Calculated properties

(0001) dhcp Al surface (P6$_3$/mmc), film thickness 4.7 Å by PET-OMAD-S (machine-learned potential) => γ$_{surf}$ 0.87 J m-2 [measured: Al (fcc, Fm-3m): mean surface energy 1.14 J/m²]
ordered Ba$_{1.5}$Sr$_{0.5}$ZrO$_4$ (Amm2) by r2SCAN => formation energy per atom -3.43 eV atom⁻¹
CrB, (001) film, approximately 9 Å thick, with Nb on the outermost Cr sites by PBEsol => ⟨d$_{NN}$⟩ 1.953 angstrom, thickness between the outermost atoms 7.687 angstrom, distance from a substituent to the closest unsubstituted atom of the slab 2.221 angstrom
MgZnSnO4 (Imma) by MACE-MPA-0 (machine-learned potential) => Voigt–Reuss–Hill shear modulus 58.75 GPa, Young's modulus (Voigt–Reuss–Hill average) 156.0 GPa, maximum phonon frequency at Γ (simulation cell) 649.9 1/cm, VRH Poisson's ratio 0.328, longitudinal wave velocity of the polycrystalline aggregate 6.469 km s⁻¹, polycrystalline transverse sound velocity 3.275 km s⁻¹